Simulation summary

When the Lu$_\text{Hf}$ defect in m-HfO$_{2}$ (charge +1, spin 1, about C1 symmetry, nucleus: O with 2 Hf at 2.10 to 2.27 Å and 1 Lu at 2.25 Å, 2.82 Å from the atom with the most spin) is calculated with hybrid DFT (HSE06) (remark: a lower, rearranged state exists), the isotropic ¹⁷O hyperfine constant A$_{iso}$ is -24.9 MHz, the ¹⁷O anisotropic hfi parameter (A∥ − a)/2 is -57.8 MHz, the C$_{Q}$(¹⁷O) is -13.7 MHz, the asymmetry parameter η is 0.02, the site spin magnetisation (Voronoi-cell integration) is 0.800 electrons and the s-projected spin magnetization within the atom's PAW sphere is 0.012 electrons.